Calculated properties

Mg-doped wurtzite ZnO with Mg on 33.3% of cation sites, (0001) film, equibiaxial strain -2%, one SQS realization, cell contents Zn32Mg16O48; PBEsol (remark: the same calculation in HSE06 missed its lab check); theoretical electronic band gap (counting any defect levels): 1.46 eV
polar orthorhombic HfO2 (space group 29) with a cation-site Ce fraction of 6.25%, (111) film, +2% biaxial strain, Hf30Ce2O64 SQS cell, homogeneous polarization switching via the tetragonal phase; HSE06 on r²SCAN+rVV10 geometries; theoretical electronic band gap (at the transition state): 4.04 eV
rutile TiO2, C2/m phase, (111) film under 50% of the coherent epitaxial strain for IrO2; HSE06 on r²SCAN+rVV10 geometries (remark: not checked against measurements; its symmetry isn't settled); theoretical electronic band gap: 3.43 eV
zb-GaN:Ca,Ta with Ca on 25% and Ta on 12.5% of cation sites, zero external stress, random alloy modelled by one Ga30Ca12Ta6N48 SQS; HSE06 on r²SCAN+rVV10 geometries (remark: this method missed its lab check); theoretical electronic band gap (counting any defect levels): 2.15 eV
KNbO3 with the perovskite structure, (001) film at +2% biaxial strain, space group Amm2; HSE06 on r²SCAN+rVV10 geometries (remark: not checked against measurements); theoretical electronic band gap: 3.56 eV
B-doped wurtzite Al0.75Sc0.25N with B on 8.33% of cation sites, (0001) film, εxx = εyy = -2%, single SQS cell (Al32Sc12B4N48), lowest unconstrained switching pathway found, 48 f.u. switched; HSE06 on r²SCAN+rVV10 geometries; theoretical electronic band gap (at the transition state): 4.17 eV
polar o-ZrO2 with 6.25% of the cations replaced by Bi and 1.56% of the O sites left vacant as compensation, zero pressure, single Zr30Bi2O63 SQS realization, uniform (no nucleation or domain walls) switching via Pbcm with through-plane O displacement past the cations; HSE06 on r²SCAN+rVV10 geometries; theoretical electronic band gap (at the transition state): 3.70 eV
polar o-HfO2 with 6.25% of the cations replaced by Al and 1.56% of the O sites left vacant as compensation, (001) film, -3% biaxial strain, Hf30Al2O63 SQS cell, homogeneous polarization switching via Pbcm with O crossing the cation planes; HSE06 on r²SCAN+rVV10 geometries; theoretical electronic band gap (at the transition state): 5.21 eV
antipolar orthorhombic (Pbca) Hf0.5Zr0.5O2 with Sc on 6.25% of the cation sites and compensating vacancies on 1.56% of the O sites, clamped to the polar phase's (111) plane at 0% biaxial strain, in its own lowest orientation, one quasi-random Hf15Zr15Sc2O63 cell; LDA (remark: not checked against measurements); theoretical electronic band gap (counting any defect levels): 3.55 eV
non-polar orthorhombic (Pbcn) HfO2 with Al on 3.12% of the cation sites and Ta on 3.12% of the cation sites, stress-free, one quasi-random Hf30AlTaO64 cell; r²SCAN+rVV10 (remark: not checked against measurements); theoretical electronic band gap (counting any defect levels): 4.70 eV
monoclinic (P21/c) Hf0.5Zr0.5O2 with C on 12.5% of the cation sites, stress-free, one quasi-random Hf14Zr14C4O64 cell; HSE06 (remark: not checked against measurements); theoretical electronic band gap (counting any defect levels): 4.46 eV
Hf-substituted perovskite SrTiO3 (1 Hf on Ti sites per 4 formula units), P4 film in (001) orientation, strained -3% along both in-plane directions; PBEsol (remark: not checked against measurements; for one orientation of the dopants); theoretical electronic band gap: 2.24 eV
wurtzite AlN with La on 16.7% of the cation sites, stress-free, one quasi-random Al40La8N48 cell; HSE06 on r²SCAN+rVV10 geometries (remark: this method missed its lab check); theoretical electronic band gap (counting any defect levels): 3.62 eV
layered hexagonal (held flat) GaN with Lu on 8.33% of the cation sites, clamped to the wurtzite phase's (0001) plane at +2% biaxial strain, one quasi-random Ga44Lu4N48 cell; r²SCAN+rVV10 (remark: the same calculation in HSE06 missed its lab check); theoretical electronic band gap (counting any defect levels): 1.96 eV
polar orthorhombic (Pca21) ZrO2 with La on 6.25% of the cation sites and Nb on 6.25% of the cation sites, stress-free, one quasi-random Zr28La2Nb2O64 cell, uniform polarization reversal with the polar and spacer layers swapping roles; HSE06 on r²SCAN+rVV10 geometries; theoretical electronic band gap (at the transition state): 4.71 eV
Al0.83Sc0.17N, layered hexagonal, buckling suppressed by constraint, Y dopant on 4.17% of cation sites, zero external stress, random alloy modelled by one Al38Sc8Y2N48 SQS; r²SCAN+rVV10 (remark: the same calculation in HSE06 missed its lab check); theoretical electronic band gap (counting any defect levels): 2.48 eV